First-principles data

We ran WC on the 4H-elemental silver(0001) surface (P6_3/mmc) (16.3 Å thick) (remark: doubtful: the k-mesh, or the interpolation on it, may be too coarse) and found that its electronic density of states near the Fermi level (within about 0.2 eV) is 0.292 states/eV per atom.

We ran DFT (PBEsol) on the CoCu3(111) surface (Pm-3m) (6.1 Å thick) and found that its electronic density of states near the Fermi level (within about 0.2 eV) is 1.121 states/eV per atom, its spin polarization near the Fermi level is -75.02 % and its largest local magnetic moment (spin contribution) is 1.374 Bohr magnetons.

When the Cu3Sn(0001) surface (P6_3/mmc) (6.5 Å thick) is calculated with WC, the electronic density of states near the Fermi level (within about 0.2 eV) is 0.409 states/eV per atom.

We ran DFT (PBEsol) on C2TaZr (P4/mmm) and found that its electronic density of states near the Fermi level (within about 0.2 eV) is 0.284 states/eV per atom and its average vF is 7.512 10⁵ m/s.

When the ordered Mg0.5Hg0.5S(110) surface (P4/mmm) (10.9 Å thick) is calculated with DFT-LDA (remark: doubtful), the electronic density of states near the Fermi level (within about 0.2 eV) is 0.185 states/eV per atom.

When the (11-20) surface of α-MoB2 (P6/mmm) (4.5 Å film) is calculated with DFT-LDA, the electronic density of states near the Fermi level (within about 0.2 eV) is 0.591 states/eV per atom.

We ran vdW-DF-C09 on LaY (P-6m2) and found that its electronic density of states near the Fermi level (within about 0.2 eV) is 1.606 states/eV per atom.

We ran DFT (r2SCAN) on the PtTe(10-10) surface (P6_3/mmc) (14.6 Å thick) and found that its electronic density of states near the Fermi level (within about 0.2 eV) is 0.509 states/eV per atom.

When the (100) surface plane of PtBi2 (platinum dibismuthide) (I4/mmm) (8.5 Å thick) is calculated with DFT (PBEsol), the electronic density of states near the Fermi level (within about 0.2 eV) is 0.466 states/eV per atom.

We ran DFT (PBE) on the ordered Zr0.5Ti0.5FeH(010) surface (Amm2) (6.0 Å thick) and found that its electronic density of states near the Fermi level (within about 0.2 eV) is 0.621 states/eV per atom and its spin polarization near the Fermi level is -0.07 %.

When the (11-20) surface of W6Mo (R-3) (11.9 Å film) is calculated with DFT (PBE), the electronic density of states near the Fermi level (within about 0.2 eV) is 0.681 states/eV per atom.

When the BiPd(10-10) surface (P6_3/mmc) (11.1 Å thick) is calculated with PW91 (remark: doubtful), the electronic density of states near the Fermi level (within about 0.2 eV) is 0.652 states/eV per atom.